First-principles data

GaSeI [Pca21] was studied in r2SCAN+rVV10, where its CBM effective mass equals 0.46 m_e.

Within DFT (r2SCAN), Rb2(PF6)Cl [C2/m] is found to have a CBM effective mass of 0.53 m_e.

Y3Ag4MnS8 [C2/m] was studied in DFT (r2SCAN), where its CBM effective mass equals 0.42 m_e.

Rb3PrPm2Te6 [C2/m] was studied in r2SCAN+rVV10, where its CBM effective mass equals 0.49 m_e.

Within DFT (r2SCAN), Bi2ZnPdO6 [R3] is found to have a CBM effective mass of 0.69 m_e.

alpha-Pb3V2O8 was studied in DFT (r2SCAN), where its CBM effective mass equals 2.30 m_e.

Within r2SCAN+rVV10, UHI2 [R3m] is found to have a CBM effective mass of 1.20 m_e.

BaSe2S [P-421m] was studied in r2SCAN+rVV10, where its CBM effective mass equals 0.54 m_e.